| Crystal | Space group | System | Method | Remark | Result |
|---|---|---|---|---|---|
| orthorhombic Ti2FePtN | Cmmm | - | DFT (PBEsol) | doubtful: it relaxed to a cell whose proportions differ from the given one's by over 8% | net moment 0.18 μB per atom |
| (0 1 0) monoclinic Ga2Ge2O7 surface | P2_1/c | 9.7 Å thin film | DFT (PBEsol) | - | ionization potential 7.84 eV |